Simulation summary

Y2Si4CN6 (space group P21/c) was studied in r²SCAN+U ΔSCF, scaled to measurement, where its estimated lowest 4f→5d absorption energy of Ce³⁺ equals 2.55 eV.